{"formula": "polar Pca2_1 HfO₂(001) slab between the (110) faces of two molybdenum electrodes shorted together", "case": "8 cation planes thick, bcc Mo strained to fit the film, abrupt single-domain model, polarization counted from cubic fluorite, with 1/2 O removed and 1/2 N added for each outermost cation at its top interface, polarized toward the top interface, at the interface that the polarization points away from", "xc": "r²SCAN+rVV10", "remark": "not checked against measurements", "distance along the interface normal from the film's last cations to the 1st electrode layer [Å]": 2.78, "electrode rumpling (first atomic layer) [Å]": 0.31, "Q_Bader/A of the electrode's nearer half [e/nm²]": 2.99, "Bader atomic charge averaged over the film's outermost O atoms [e]": -1.24, "maximum height of the film's O atoms above its outermost cation plane [Å]": 1.45}